Crystal, Space group, Case, Theory, Result
ordered Cd₀.₈Zn₀.₂Te, R3m, "antisite Te on the Cd sublattice, site 3a at 0 0 0.2", r2SCAN+rVV10 with HSE06 band edges, E(+2/+1) - E_VBM 0.14 eV; E_CBM - E(+2/+1) 1.43 eV; E(+1/0) - E_VBM 0.45 eV; E_CBM - E(+1/0) 1.13 eV; E(0/-1) - E_VBM 1.07 eV; E_CBM - E(0/-1) 0.50 eV
ZnSeO₃(1 0 0), Pbca, "outermost layer O, subsurface Se", r2SCAN meta-GGA, height of occupied surface states above the valence-band maximum (VBM) 0.13 eV; tensile surface stress τ averaged over in-plane directions 1.1 N/m
beta-Ga2O3, C2/m, "(20-1) surface, ending in half a plane of Ga over 2 O, from the bulk band edges", r2SCAN meta-GGA, VBM depth below vacuum 7.6 eV
Pd₂Ba₆Ge, Fmmm, -, r2SCAN+rVV10, layer height h from lowest to highest nucleus 3.69 Å; center-to-center distance between adjacent layers in the bulk 7.76 Å; min. interlayer contact length 4.93 Å
K₂Cu₃Se₄O₁₂(0 1 0), P1̄, "outermost layer K, subsurface O", r2SCAN meta-GGA, local magnetic moment of the topmost Cu atoms 0.64 μ_B
AlAgTeSe, I2₁2₁2₁, Se vacancy defect, r2SCAN+rVV10 with HSE06 band edges, FWHM at 300 K of the luminescence from hole capture by a centre of charge -1 0.24 eV
RuBi₂O₆, C2/m, -, r2SCAN meta-GGA, NN Ru–O separation 1.77 Å; NN Bi–O separation 2.29 Å
diopside (MgCaSi₂O₆), -, "(0 0 1) surface plane, outermost layer a half layer of O, subsurface O", r2SCAN meta-GGA, surface energy σ 1.3 J m-2